DFT results

rev-vdW-DF2 predicts that hydrogen transfer to the surface (H2O* → OH* + H*) on Si-terminated NiSi2(111) with an initial Si adatom density of 15.6 nm⁻² (A = 1.15 nm²) (remark: this method missed its lab check on clean surfaces' barriers; the surface itself rearranges; it binds differently on the clean surface) has an energy of the transition state less that on the clean surface, both relative to the gas of -0.07 eV.

PBEsol on rescaled r2SCAN geometries gives an interstitial Br atom in MoN (molybdenum mononitride) (space group Pnma, orthorhombic) (Br on the N site with the host atom pushed off it, p(HBr) = p(H2) = 1 bar, assuming no compound formation) (remark: not checked against measurements; the defect's cell may have distorted, which slightly raises its energy; the small cell strains the interstitial, raising its energy) a log10 of the solubility in Br atoms per host atom (100 °C) of -120.5, a log10 of the solubility in Br atoms per host atom (400 °C) of -69.3 and a log10 of the solubility in Br atoms per host atom (800 °C) of -45.5.

optB86b-vdW on r2SCAN geometries gives Hf diffusing by the vacancy mechanism in TaC (tantalum carbide) (space group Fm-3m, cubic) (on the Ta sublattice, in a pair with one Ta vacancy) (remark: the same calculation in r2SCAN missed its lab check) an activation energy of diffusion at a fixed vacancy concentration of 5.58 eV.

r²SCAN predicts that an O atom (bonded to 1 In and 3 Zn; 3.14 Å from the defect) at interstitial H (charge -1; as H on metal; nearest metals Zn at 1.6 Å, Zn at 1.7 Å, Zn at 3.2 Å, Zn at 3.2 Å and Zn at 3.2 Å) in amorphous In-Zn-O with In:Zn = 1:2 (remark: not checked against measurements; a learned potential made the glass; usually not the lowest form at this charge; without the cell's charged background, about 0.2 eV higher per unit of positive charge; with the core hole its sign may differ) has an initial-state O 1s binding-energy shift (relative to its element's mean in the defect-free film) of -0.09 eV and an initial-state O 1s binding-energy shift (relative to the same atom without the defect) of 0.05 eV.

HSE06 ΔSCF on r2SCAN+rVV10 geometries gives a surface Al atom (bonded to 3 O, and to Co of the adsorbate; 0.4 Å above the adsorbate-free surface's top heavy atom) beside the adsorbed product of the step CCTBA → CO* + C11H10Co2O5* (CCTBA dissociates at its Co-C bond) on clean (0001)-oriented α-Al2O3 surface (adsorbed at a surface density of 0.73 × 10¹⁴ per cm²) (remark: its lab check passed, but had no case like this; its calibration, in a metal, may not carry over; the product may have lower forms) a core-level Al 2p3/2 binding energy (from the vacuum level of the adsorbate-free surface, calibrated to one measured line) of 78.05 eV.

r2SCAN on HSE06 geometries gives an interstitial H atom paired with the vacancy in diamond-cubic germanium (space group Fd-3m, cubic) (at the measured lattice, charge 0, spin 1/2, about Cs symmetry, nucleus: Ge with 3 Ge at 2.46 to 2.55 Å and 1 H at 2.72 Å, 3.57 Å from the atom with the most spin, mean of 2 alike) (remark: probably depends on the cell's size; sensitive to the k-mesh; the isotropic part lacks core polarization) an isotropic ⁷³Ge hyperfine coupling a of -31.8 MHz and an axial ⁷³Ge hyperfine coupling b (A∥ = a + 2b) of -1.89 MHz.

RPBE//r2SCAN+rVV10 gives the reaction Co* + N2H4(g) → Co(N2H4)* at the added Co atom (originally bonded to 4 Cl) on CoCl2(10-14) with one added CoCl2 unit (1.49 nm² cell) (remark: not checked against measurements; its electronic state is in doubt) a reaction energy of the ligand's uptake of -1.25 eV.

BEEF-vdW on rev-vdW-DF2 geometries gives an ordered monolayer of the aminosilane C10H17NSi (O-H* + R-SiMe2(NMe2) → O-SiMe2R* + HNMe2, R = phenyl) on hydroxylated rutile SnO2(110), with 4.7 terminal OH and 4.7 bridging OH per nm² (coverage 2.33 molecules nm⁻², 1 per surface cell) (remark: not checked against measurements; sensitive to the slab's thickness) a reaction energy per molecule (from the uncoated surface and the gas, negative if favourable) of -0.76 eV.

r2SCAN+rVV10 gives the reaction GeH3Cl(g) → GeH3* + Cl* (dissociative adsorption) at two neighbouring rebonded atoms at a step's foot (bare Si and bare Si) on otherwise H-covered Si(001)-2×1 with rebonded SB steps (4.73 nm² cell) a length of the new Ge-Si bond in the product of 2.38 Å and a length of the new Cl-Si bond in the product of 2.09 Å.

LAK ΔSCF on r2SCAN geometries gives an In atom (with a share of the trapped electrons; neighbours O at 2.08, 2.26, 2.26, 2.35 and 2.49 Å; nearest metal In at 3.02 Å; 2.81 Å from the defect) at interstitial H (charge -1; as a hydroxyl; nearest metals In at 2.6 Å, In at 2.8 Å, In at 2.8 Å, In at 2.8 Å and In at 3.2 Å) in amorphous In-Zn oxide (In:Zn = 2:1) (remark: not checked against measurements; a learned potential made the glass; it may ionize in a larger cell; metals trap two of the electrons, and in HSE06 such forms are almost never as stable as charge +1; includes a lasting rearrangement of the glass; without the cell's charged background, about 0.2 eV higher per unit of positive charge) a core-level In 3d binding-energy shift (relative to its element's mean in the defect-free film) of -0.40 eV.

r2SCAN+rVV10 predicts that wurtzite-structure ZnO with 8.33% cation-site occupancy by scandium and 4.17% charge-compensating metal-site vacancies (zero pressure, one Zn42Sc4O48 SQS, single-domain state) (remark: not checked against measurements; functionals disagree widely) has a piezoelectric constant e33 of 1.86 C/m².

HSE06 (partly with r2SCAN force constants) + T-matrix gives Ce on the Zn site in ZnInGaO4 (indium gallium zinc oxide) (space group R3m, rhombohedral) (ordered cell, defect charge +2) (remark: not checked against measurements; the defect's scattering is probably a little low; a charged defect's resonance can depend on the cell's size; the real, disordered material conducts heat much less well) a lowest resonant phonon-scattering frequency (sharp or broad, from the scattering phase shifts) of 2.0 THz.

HSE gives near-interfacial oxygen vacancy in the Al2O3/GaN(0001) system (N-face (000-1) GaN/a-Al2O3 interface 2, 1.1 Å into the Al2O3) (remark: one site in one model; one charge is only metastable; the defect moves or rebonds away from this site; a lower structure may be missing; this method missed its lab check) a transition level above valence band of GaN (+2/+1) of 4.74 eV.

GGA-PBEsol gives AlN, layered hexagonal, buckling suppressed by constraint, cation-site dopants Zn (8.33%) and Ti (8.33%) (epitaxially strained to the (0001) plane of the wurtzite phase at +1% biaxial strain, single Al40Zn4Ti4N48 SQS) (remark: not checked against measurements) a lattice constant a of 3.176 Å and a lattice constant c of 4.409 Å.

HSE predicts that interstitial O near the interface of amorphous HfO2 on amorphous Al2O3 (1.8 Å into the amorphous HfO2 from interface 1, bonded to 2 Al + 1 O at charge +2, bonded to 4 Al at charge -2) (remark: one site in one model; the glass itself may hold the carrier; the defect moves or rebonds away from this site; its depth differs with its charge; this method missed its lab check) has a transition level above valence band of amorphous HfO2 (+2/0) of 0.71 eV, a transition level below conduction band of amorphous HfO2 (+2/0) of 4.85 eV, a transition level above valence band of amorphous Al2O3 (+2/0) of 0.85 eV and a transition level below conduction band of amorphous Al2O3 (+2/0) of 4.59 eV.

r2SCAN+rVV10 predicts that the band of the bend of OH bonded to Hf and two La (the lower in wavenumber of 2 such; one mode per cell) at the reacting site after the step O-H* + O-HfCl3* → (O)2HfCl2* + HCl (earlier: HfCl4 binds at O-H and loses Cl as HCl) on hydroxylated hexagonal La2O3(0001), with 10.0 OH per nm² (1.2 nm² cell) (remark: not checked against measurements; one of several forms of this termination; the product may have lower forms) has an infrared intensity (per cell, field normal to the surface) of 6.3 km/mol.

r²SCAN predicts that B on N's site next to C on N's site in h-BN (space group P63/mmc) (at the measured lattice, charge +3) (remark: such values missed their lab check) has an initial-state N 1s binding-energy shift from the perfect crystal (one atom 1.8 Å from the defect's centre) of 4.57 eV, an initial-state N 1s binding-energy shift from the perfect crystal (one atom 2.2 Å from the defect's centre) of 4.63 eV, an initial-state N 1s binding-energy shift from the perfect crystal (one atom 2.5 Å from the defect's centre) of 2.48 eV, an initial-state N 1s binding-energy shift from the perfect crystal (one atom 2.9 Å from the defect's centre) of 4.58 eV, an initial-state N 1s binding-energy shift from the perfect crystal (one atom 3.1 Å from the defect's centre, the lower in value of 2 sorts there) of 2.42 eV and an initial-state N 1s binding-energy shift from the perfect crystal (one atom 3.1 Å from the defect's centre, the higher in value of 2 sorts there) of 2.80 eV.

DD-r2SCAN predicts that an interstitial H atom paired with Sn on the Hf site in monoclinic hafnium oxide (total magnetic moment 0 μB for q = -1 and 1 μB for q = -2, metastable configuration at q = -2) (remark: one charge is never the lowest (negative U); the pair isn't bound at some charges) has a transition level above valence band (-1/-2) of 5.78 eV and a transition level below conduction band (-1/-2) of 0.80 eV.

HSE06 on r2SCAN geometries predicts that a Ga atom (bonded to 4 O; 2.86 Å from the defect) at interstitial H (charge -1; as a hydroxyl; nearest metals Zn at 2.4 Å, In at 2.6 Å, In at 2.7 Å, Ga at 2.9 Å and Zn at 2.9 Å) in amorphous In-Ga-Zn oxide (In:Ga:Zn = 1:1:2) (remark: such values missed their lab check; a learned potential made the glass; it may ionize in a larger cell; metals trap two of the electrons, and in HSE06 such forms are almost never as stable as charge +1; includes a lasting rearrangement of the glass) has a quadrupole coupling C_Q of ⁷¹Ga of -10.8 MHz.

r2SCAN molecular dynamics gives the P knock-on in InP (indium phosphide) (space group F-43m, cubic) (PKA bonded to 4 In, 144-atom supercell, T = 0 K, recoil about 3° off [111] and 68° from the direction to a bonded neighbor, impact parameter 2.2 Å with the In atom 4.4 Å ahead) (remark: not checked against measurements; from the kinematics of one head-on collision with a free atom) a minimum H ion energy to give the threshold recoil (for any lasting damage) of 71.2 eV, a minimum He ion energy to give the threshold recoil (for any lasting damage) of 21.4 eV, a minimum B ion energy to give the threshold recoil (for any lasting damage) of 11.3 eV, a minimum F ion energy to give the threshold recoil (for any lasting damage) of 9.22 eV, a minimum Ar ion energy to give the threshold recoil (for any lasting damage) of 8.83 eV and a minimum As ion energy to give the threshold recoil (for any lasting damage) of 10.5 eV.

HSE06 on r2SCAN+rVV10 geometries predicts that 2H-stacked MoS2 (P63/mmc) in which ruthenium substitutes for 4.17% of the molybdenum atoms (impurity density 7.7×10²⁰ cm⁻³) (bulk van der Waals crystal, ordered neutral dopants, lattice fixed at undoped-host r2SCAN+rVV10 values, mm2 (C2v) site, without spin-orbit coupling) (remark: not checked against measurements; another form is close in energy, and other methods may prefer it) has a computed gap between the doped cell's filled and empty bands (at the sampled k-points) of 0.949 eV.

B3LYP-D4/C-PCM gives the first transition state in the aqueous cleavage of the Si-O bond of Si(NH2)(OH)2-OSiH3 (a cluster model of silicon oxynitride) by HO2⁻ (keeping its O-O bond) (3 further explicit waters, etchant at 1 mol/L, associative path; at this point: Si-O forms and H transfer) a Si-O distance (bond to the leaving group) of 1.702 Å, a magnitude of the imaginary frequency of 222 cm-1, a Si-O distance (forming bond) of 2.140 Å and an angle between the forming bond and the bond to the leaving group of 178 degrees.

HSE06 on r2SCAN geometries predicts that a Ga atom (bonded to 4 O; 3.27 Å from the defect) at an O vacancy holding one H (charge +1; as H on metal; the missing O was bonded to 2 In, 1 Ga and 1 Zn; nearest metals Ga at 1.8 Å, Zn at 2.1 Å, In at 2.2 Å, In at 2.5 Å and In at 3.4 Å) in amorphous In-Ga-Zn oxide (In:Ga:Zn = 3:2:1) (remark: such values missed their lab check; a learned potential made the glass) has a quadrupole coupling C_Q of ⁷¹Ga of 11.8 MHz.

r2SCAN+rVV10 predicts that the etch step *Ga + *NH2 + HCl(g) + H2O(g) → *Ga-Cl + H2O(g) + NH3(g) (HCl turning NH2 into NH3, with H2O as the proton's relay) on GaN(10-10) with each topmost Ga capped by one NH2 and each topmost N by one H (in-plane cell area of 0.99 nm²) (remark: the saddle covers only a later part of the step) has a change in the cell's outward dipole (at the transition state, from the surface before the step) of -0.08 e Å.